Calculated properties

compound  space group  functional  result
SrPtTeO₆  #149  DFT-PBEsol  hole mass (harmonic mean over directions) 2.651 m_e; shear modulus (Hill average) 45.94 GPa; Young's modulus (Hill average) 120.2 GPa; elastic constant C11 218.7 GPa; elastic constant C12 114.0 GPa
Pb₃S₂Br₂  #12  DFT-r2SCAN  hole mass (harmonic mean over directions) 0.395 m_e